KCu₂NbSe₄ (Ama2, No. 40); r²SCAN+rVV10; formation energy: -0.84 eV per atom
YAlSi (I4₁md, No. 109); r2SCAN meta-GGA; formation energy: -0.67 eV per atom
AgHgTeI (R3m); r²SCAN+rVV10; formation energy: -0.19 eV per atom
Sc₄IrPt₃ (Pmmm, No. 47); r2SCAN meta-GGA; formation energy: -1.25 eV per atom
BaPtGa₃ (Cmcm, No. 63); r2SCAN meta-GGA; formation energy: -0.72 eV per atom
RbNa2InF6 (R3); r2SCAN meta-GGA; formation energy: -2.93 eV per atom
Ca₂FeIr₃Si₄ (P4̄m2, No. 115); r2SCAN meta-GGA; formation energy: -0.78 eV per atom
Cu₅Au₂Si (I4/mmm, No. 139); r2SCAN meta-GGA; formation energy: -0.03 eV per atom